First-principles data

polar o-HfO2 with 6.25% of the cations replaced by Ba and 3.12% of the O sites left vacant as compensation, (001) film, -2% epitaxial strain, one Hf30Ba2O62 SQS supercell by DFT-PBEsol (remark: not checked against measurements) => a-axis lattice constant 5.168 Å, unit-cell dimension along the b axis 4.916 Å, unit-cell parameter c 5.171 Å
NH3* decomposition to NH2* + H* over Rh(111) in the presence of coadsorbed ethylcyclopentadienyl (EtCp) at 1.9 nm⁻², cell cross-section 1.57 nm^2 by optB88-vdW//rev-vdW-DF2 (remark: the same calculation in rev-vdW-DF2 missed its lab check on clean surfaces' barriers; the clean surface's cell may differ in width) => coverage-induced shift of the transition-state energy from its clean-surface value, both relative to the gas phase 0.16 eV
a-GaZnO (Ga:Zn = 1:1), Ga atom (bonded to 5 O; 3.69 Å from the defect) at an O vacancy (charge 0; the missing O was bonded to 2 Ga and 1 Zn; nearest metals Zn at 1.5 Å, Ga at 1.6 Å, Ga at 2.5 Å, Zn at 3.0 Å and Ga at 3.3 Å) by LAK on r²SCAN geometries (remark: such values missed their lab check; a learned potential made the glass) => ⁷¹Ga C_Q -21.3 MHz
the transition state of the gas-phase oxidative addition Ir(acac)(cod) + SiH2Cl2 → IrH(SiHCl2)(acac)(cod), singlet path; acac: acetylacetonate, cod: 1,5-cyclooctadiene by ωB97X-D3(BJ) => length of the Si-H bond being cleaved 1.49 Å, Si-H Mayer bond order (breaking bond) 0.82, incipient Ir–Si bond distance 2.87 Å, Mayer bond order of the forming Ir-Si bond 0.25, incipient Ir–H bond distance 2.10 Å, Mayer bond order of the forming Ir-H bond 0.12
m-HfO2(-111) bearing 2.3 nm⁻² terminal and 2.3 nm⁻² bridging OH, then with F substituted for OH at 4.6 nm⁻², recoil ejection of Hf from the surface, θ = 0° kick along the outward normal to Hf, anchored by 5 Hf-O and 2 Hf-F bonds, 1.19 Å below the highest atom, 1.31 nm² cell, 0 K by r²SCAN molecular dynamics (remark: not checked against measurements) => estimated final outward KE of escaped HfF2O following a recoil of 22.85 eV 0.75 eV, estimated final outward KE of escaped HfF2O following a recoil of 24.45 eV 3.15 eV, estimated final outward KE of escaped HfF2O following a recoil of 36.24 eV 12.52 eV
tungsten disulphide (WS2), PKA on the W sublattice, 2H polytype, bonded to 6 S, 150-atom supercell at 0 K, r2SCAN+rVV10 lattice, recoil along [-1 0.73 0.27 -0.02], 55° off a bond direction, passing 0.8 Å from the W atom 3.1 Å ahead, single trajectory at 51.4 eV recoil by DFT-r2SCAN (remark: not checked against measurements) => stored energy E_stored of the displacement damage after structural relaxation 13.58 eV
α-cristobalite SiO2(101) surface with 4.9 single silanol groups per nm², gain peak (mostly the rock of CH3 bonded to N) in the infrared difference spectrum (after less before, reacting groups only, field normal to the surface, 20 cm-1 line width) of the step B-O-H* + Hf(NMe2)4 → B-O-Hf(NMe2)3* + HNMe2 (earlier: BCl3 binds at O-H and loses Cl as HCl, then H2O replaces the grafted group's Cl with OH, releasing HCl (twice)), supercell cross-section 1.6 nm² by r²SCAN+rVV10 (remark: not checked against measurements; the product may have lower forms) => IR intensity gained per cell (single-line equivalent at equal height) 25 km/mol
hydrogen interstitial (H_i) in amorphous In-Si oxide with In:Si = 5:1, mean over 8 sites with 1 neighbouring In, E_F at the conduction-band minimum, referenced to ½H2 by DFT-HSE06 (remark: a learned potential made the glass; not checked against measurements) => formation energy in charge state -1 (hydride configurations only for charge -1) 1.24 eV